DFT results

| compound | space group | case | theory | remark | result | experiment |
|---|---|---|---|---|---|---|
| Pd3PtTe2Se6 | P1 | - | r2SCAN | - | volume 21.8 Å³/atom | - |
| Ga2Al3NP4 | R3m | - | PET-MAD-S 1.6 (machine-learned potential) | - | volume 18.2 Å³/atom | - |
| N-Nb2O5 | C2/m | -1.5% biaxial strain in the (100) plane | PBEsol | - | energy relative to the unstrained cell 4.943 meV/atom; mean in-plane stress, positive in tension -3.742 GPa | - |
| Ag2ZnSiS4 | I-4 | - | TASK | - | calculated smallest direct gap 3.232 eV | Ag2ZnSiS4 (monoclinic, Pc): band gap 3.28 eV (direct) |
| Ag2TaHf5 | P-4m2 | +2.4% strain applied along the [001] axis | HSE06 | - | calculated band gap 0.00 eV | - |
| PtCo6Ge4 | P3m1 | under biaxial strain of +1.5% in the (0001) plane | TASK | - | density of states within about 0.4 eV of the Fermi level 0.849 states/eV per atom; spin polarisation near the Fermi level -59.02 %; largest spin moment on one atom 2.019 μB | - |
| AuPO2 | Pm | - | r2SCAN+D3(BJ) | - | bulk modulus 52 GPa | - |
| GaCoOsZr | F-43m | - | PBEsol | - | calculated band gap 0.00 eV | - |
| FeMnNbSc | P4_2/mmc | under biaxial strain of +1.5% in the (001) plane | PBEsol+DMFT | - | largest lasting moment of a d shell in the paramagnet 0.721 μB; largest instantaneous moment of a d shell 2.010 μB; mass enhancement of the quasiparticles 1.606 | - |
| AlGa2N2Sb | P6_3mc | at 0.5 GPa | r2SCAN+D3(BJ) | - | volume 16.0 Å³/atom | - |
| CuNi2IO6 | R3 | - | PBEsol | - | density of states within about 0.2 eV of the Fermi level 0.512 states/eV per atom; spin polarisation near the Fermi level -59.85 % | - |
| GaTi2Mg | I-4m2 | - | MACE-MPA-0 (machine-learned potential) | - | bulk modulus 94 GPa | - |
| Sn4NiAuPd2 | P-3m1 | - | LDA | - | density of states within about 0.2 eV of the Fermi level 0.437 states/eV per atom | - |
| SnMg5S4Te2 | P3m1 | - | HSE06 | - | calculated smallest direct gap 1.927 eV | - |
| TaW4Mo5 | P4/mmm | - | MS-PBEl | - | calculated band gap 0.00 eV | - |
| C16H6F4N2O2 | P2_1/c | at 4 GPa | rVV10 | doubtful | hole mass (harmonic mean over directions) 2.893 m_e | - |
| In2CuAu2Ag | P3m1 | - | MACE-MPA-0 (machine-learned potential) | - | volume 18.6 Å³/atom | - |
| NbTaHfN3 | P3m1 | in the VTaNbN3 lattice | WC | - | density of states within about 0.2 eV of the Fermi level 0.353 states/eV per atom | - |
| Ba2CaS3 | P-3m1 | - | SevenNet-0+D3(BJ) (machine-learned potential) | - | volume 28.8 Å³/atom | - |
| Cd6ZnBa | P4/mmm | under biaxial strain of -1% in the (110) plane | PET-MAD-S 1.6 (machine-learned potential) | - | volume 25.4 Å³/atom | - |
| GaVO3 | R3c | - | v2-sregTM | - | largest spin moment on one atom 1.824 μB | - |
| Cu3Cr2Ge | P6_3/mmc | - | PBEsol+DMFT | not the ground state | largest lasting moment of a d shell in the paramagnet 4.251 μB; largest instantaneous moment of a d shell 4.351 μB | - |
| In2MgSe2Te2 | C2 | - | HSE03 | - | calculated smallest direct gap 1.696 eV | - |
| PtHf2Te6 | R-3 | - | SCAN | doubtful: the gap is so narrow that the bands may be crossed or inverted | calculated band gap 0.03 eV | - |